DFT results

monoclinic La₁₂Co₅S (C2/m) by r2SCAN+rVV10 → La 5d orbital occupancy per atom 2.3, centre of gravity of the occupied La 5d states with respect to the Fermi energy -1.55 eV, La 4f orbital occupancy per atom 0.2, centre of gravity of the occupied La 4f states with respect to the Fermi energy -1.45 eV, Co 3d orbital occupancy per atom 7.9, centre of gravity of the occupied Co 3d states with respect to the Fermi energy -1.71 eV
orthorhombic Cs₂Au₂TiTe₄ (C222) by r2SCAN+rVV10 → Te 5s orbital occupancy per atom 1.8, band center ε_5s − E_VBM of occupied Te states -11.21 eV, Te 5p orbital occupancy per atom 4.7, band center ε_5p − E_VBM of occupied Te states -2.50 eV
ZnNiTe (R3m) by r2SCAN+rVV10 → Zn 3d orbital occupancy per atom 10, centre of gravity of the occupied Zn 3d states with respect to the Fermi energy -7.31 eV, Ni 3d orbital occupancy per atom 9.0, centre of gravity of the occupied Ni 3d states with respect to the Fermi energy -1.84 eV, Te 5s orbital occupancy per atom 1.9, centre of gravity of the occupied Te 5s states with respect to the Fermi energy -11.45 eV
triclinic C₁₇H₁₅NO₅ (P-1) by r2SCAN+rVV10 → N 2p orbital occupancy per atom 1.9, band center ε_2p − E_VBM of occupied N states -7.65 eV
tetragonal CuInAt₄ (I-4) by r2SCAN+rVV10 → Cu 3d orbital occupancy per atom 9.9, band center ε_3d − E_VBM of occupied Cu states -1.18 eV, In 5s orbital occupancy per atom 1.2, band center ε_5s − E_VBM of occupied In states -5.92 eV, In 5p orbital occupancy per atom 1.6, band center ε_5p − E_VBM of occupied In states -4.92 eV
InCrO3 (R-3) by r2SCAN+U → In 5s orbital occupancy per atom 0.5, band center ε_5s − E_VBM of occupied In states -5.82 eV, In 5p orbital occupancy per atom 0.7, band center ε_5p − E_VBM of occupied In states -4.36 eV, Cr 3d orbital occupancy per atom 4.1, band center ε_3d − E_VBM of occupied Cr states -2.18 eV
monoclinic GeIrTe (P2₁/c) by r2SCAN → Te 5s orbital occupancy per atom 1.8, band center ε_5s − E_VBM of occupied Te states -11.81 eV, Te 5p orbital occupancy per atom 4.0, band center ε_5p − E_VBM of occupied Te states -3.63 eV
tetragonal ScAgBi₂ (P4/mmm) by r2SCAN → Sc 3d orbital occupancy per atom 1.9, centre of gravity of the occupied Sc 3d states with respect to the Fermi energy -1.88 eV, Ag 4d orbital occupancy per atom 9.8, centre of gravity of the occupied Ag 4d states with respect to the Fermi energy -5.05 eV, Bi 6s orbital occupancy per atom 1.8, centre of gravity of the occupied Bi 6s states with respect to the Fermi energy -11.24 eV
tetragonal Sc₃PdAl₁₂ (P4/mmm) by r2SCAN → Sc 3d orbital occupancy per atom 2.2, centre of gravity of the occupied Sc 3d states with respect to the Fermi energy -2.10 eV, Pd 4d orbital occupancy per atom 9.3, centre of gravity of the occupied Pd 4d states with respect to the Fermi energy -4.32 eV, Al 3p orbital occupancy per atom 2.2, centre of gravity of the occupied Al 3p states with respect to the Fermi energy -3.90 eV
hexagonal La₂Ga₃Al₃ (P-6m2) by r2SCAN → Ga 4p orbital occupancy per atom 2.1, centre of gravity of the occupied Ga 4p states with respect to the Fermi energy -2.93 eV, Al 3p orbital occupancy per atom 2.0, centre of gravity of the occupied Al 3p states with respect to the Fermi energy -3.08 eV
PdPtBi (C2/m) by r2SCAN → Bi 6p orbital occupancy per atom 3.0, centre of gravity of the occupied Bi 6p states with respect to the Fermi energy -3.80 eV
monoclinic Sr₂AgZn₆Al (C2/m) by r2SCAN → Ag 4d orbital occupancy per atom 9.9, centre of gravity of the occupied Ag 4d states with respect to the Fermi energy -5.08 eV, Zn 3d orbital occupancy per atom 10, centre of gravity of the occupied Zn 3d states with respect to the Fermi energy -7.54 eV, Al 3p orbital occupancy per atom 3.5, centre of gravity of the occupied Al 3p states with respect to the Fermi energy -2.42 eV
tetragonal TiMnGa₅ (P4/mmm) by r2SCAN → Ti 3d orbital occupancy per atom 3.1, centre of gravity of the occupied Ti 3d states with respect to the Fermi energy -2.19 eV, Mn 3d orbital occupancy per atom 5.9, centre of gravity of the occupied Mn 3d states with respect to the Fermi energy -2.71 eV, Ga 4s orbital occupancy per atom 1.1, centre of gravity of the occupied Ga 4s states with respect to the Fermi energy -7.06 eV
orthorhombic La₂CuScS₅ (Cmc2₁) by r2SCAN → S 3p orbital occupancy per atom 4.7, band center ε_3p − E_VBM of occupied S states -3.29 eV
tetragonal Sr₂Pd₄In₃Ga (P-4m2) by r2SCAN → Pd 4d orbital occupancy per atom 9.4, centre of gravity of the occupied Pd 4d states with respect to the Fermi energy -3.10 eV, In 5s orbital occupancy per atom 1.3, centre of gravity of the occupied In 5s states with respect to the Fermi energy -5.73 eV, In 5p orbital occupancy per atom 2.2, centre of gravity of the occupied In 5p states with respect to the Fermi energy -2.46 eV
cubic Li₂CdSn (Fm-3m) by r2SCAN → Cd 4d orbital occupancy per atom 10, centre of gravity of the occupied Cd 4d states with respect to the Fermi energy -9.22 eV, Sn 5s orbital occupancy per atom 1.6, centre of gravity of the occupied Sn 5s states with respect to the Fermi energy -7.19 eV, Sn 5p orbital occupancy per atom 3.9, centre of gravity of the occupied Sn 5p states with respect to the Fermi energy -2.18 eV
triclinic C₁₈H₂₀N₄O₄ (P1) by r2SCAN+rVV10 → C 2p orbital occupancy per atom 2.7, band center ε_2p − E_VBM of occupied C states -5.25 eV, H 1s orbital occupancy per atom 0.7, band center ε_1s − E_VBM of occupied H states -6.06 eV, O 2p orbital occupancy per atom 4.5, band center ε_2p − E_VBM of occupied O states -3.52 eV
rhombohedral Zn₈Ga₆Al (R-3) by r2SCAN → Zn 3d orbital occupancy per atom 10, centre of gravity of the occupied Zn 3d states with respect to the Fermi energy -7.70 eV, Ga 4s orbital occupancy per atom 1.3, centre of gravity of the occupied Ga 4s states with respect to the Fermi energy -6.03 eV, Ga 4p orbital occupancy per atom 2.5, centre of gravity of the occupied Ga 4p states with respect to the Fermi energy -4.17 eV
monoclinic CoNi₃Si₄ (Pm) by r2SCAN → Co 3d orbital occupancy per atom 8.1, centre of gravity of the occupied Co 3d states with respect to the Fermi energy -2.26 eV, Ni 3d orbital occupancy per atom 8.9, centre of gravity of the occupied Ni 3d states with respect to the Fermi energy -2.95 eV, Si 3p orbital occupancy per atom 2.9, centre of gravity of the occupied Si 3p states with respect to the Fermi energy -4.61 eV
rhombohedral VHTe₂ (R3m) by r2SCAN+rVV10 → V 3d orbital occupancy per atom 4.0, band center ε_3d − E_VBM of occupied V states -1.86 eV, H 1s orbital occupancy per atom 1.1, band center ε_1s − E_VBM of occupied H states -5.38 eV, Te 5s orbital occupancy per atom 1.9, band center ε_5s − E_VBM of occupied Te states -10.99 eV
ZrAsH (P-6m2) by r2SCAN → Zr 4d orbital occupancy per atom 3.0, centre of gravity of the occupied Zr 4d states with respect to the Fermi energy -3.52 eV, As 4s orbital occupancy per atom 1.5, centre of gravity of the occupied As 4s states with respect to the Fermi energy -11.22 eV, As 4p orbital occupancy per atom 3.7, centre of gravity of the occupied As 4p states with respect to the Fermi energy -3.04 eV
monoclinic K₃NbO(HF₂)F₅ (C2/c) by r2SCAN → H 1s orbital occupancy per atom 0.3, band center ε_1s − E_VBM of occupied H states -5.38 eV, F 2p orbital occupancy per atom 5.6, band center ε_2p − E_VBM of occupied F states -2.09 eV
hexagonal ZrPtGa (P-62c) by r2SCAN → Zr 4d orbital occupancy per atom 2.9, centre of gravity of the occupied Zr 4d states with respect to the Fermi energy -2.74 eV, Pt 5d orbital occupancy per atom 8.8, centre of gravity of the occupied Pt 5d states with respect to the Fermi energy -4.18 eV, Ga 4s orbital occupancy per atom 1.2, centre of gravity of the occupied Ga 4s states with respect to the Fermi energy -7.07 eV
triclinic Bi₂Se₄Cl₇ (P-1) by r2SCAN+rVV10 → Bi 6s orbital occupancy per atom 2.0, band center ε_6s − E_VBM of occupied Bi states -9.39 eV, Bi 6p orbital occupancy per atom 1.8, Se 4p orbital occupancy per atom 3.9, Cl 3p orbital occupancy per atom 5.5, band center ε_3p − E_VBM of occupied Cl states -2.08 eV
Y5Sc4 (I4/mmm) by r2SCAN → Y 4d orbital occupancy per atom 2.2, centre of gravity of the occupied Y 4d states with respect to the Fermi energy -0.98 eV, Sc 3d orbital occupancy per atom 1.7, centre of gravity of the occupied Sc 3d states with respect to the Fermi energy -0.81 eV
rhombohedral Pd₁₅P₂ (R-3) by r2SCAN → Pd 4d orbital occupancy per atom 9.3, centre of gravity of the occupied Pd 4d states with respect to the Fermi energy -2.68 eV, P 3p orbital occupancy per atom 3.1, centre of gravity of the occupied P 3p states with respect to the Fermi energy -6.00 eV
TaNbIrPt (Pmmm) by r2SCAN → Ta 5d orbital occupancy per atom 3.9, centre of gravity of the occupied Ta 5d states with respect to the Fermi energy -2.73 eV, Nb 4d orbital occupancy per atom 4.3, centre of gravity of the occupied Nb 4d states with respect to the Fermi energy -2.67 eV, Ir 5d orbital occupancy per atom 7.9, centre of gravity of the occupied Ir 5d states with respect to the Fermi energy -3.28 eV
monoclinic AsIO₅ (Cc) by r2SCAN → O 2p orbital occupancy per atom 4.8, band center ε_2p − E_VBM of occupied O states -2.63 eV
Mg2Pd2Pt3 (C2/m) by r2SCAN → Pd 4d orbital occupancy per atom 9.4, centre of gravity of the occupied Pd 4d states with respect to the Fermi energy -2.80 eV, Pt 5d orbital occupancy per atom 9.2, centre of gravity of the occupied Pt 5d states with respect to the Fermi energy -3.03 eV
monoclinic Tl₂GeBr₄ (C2/m) by r2SCAN+rVV10 → Br 4p orbital occupancy per atom 5.3, band center ε_4p − E_VBM of occupied Br states -2.29 eV
monoclinic Sr₂PdSn₃ (Cm) by r2SCAN → Pd 4d orbital occupancy per atom 9.5, centre of gravity of the occupied Pd 4d states with respect to the Fermi energy -3.00 eV, Sn 5s orbital occupancy per atom 1.6, centre of gravity of the occupied Sn 5s states with respect to the Fermi energy -7.48 eV, Sn 5p orbital occupancy per atom 3.1, centre of gravity of the occupied Sn 5p states with respect to the Fermi energy -2.63 eV
Sc3CoZn (Fmmm) by r2SCAN → Sc 3d orbital occupancy per atom 2.0, centre of gravity of the occupied Sc 3d states with respect to the Fermi energy -1.56 eV, Co 3d orbital occupancy per atom 8.0, centre of gravity of the occupied Co 3d states with respect to the Fermi energy -1.88 eV, Zn 3d orbital occupancy per atom 9.9, centre of gravity of the occupied Zn 3d states with respect to the Fermi energy -7.29 eV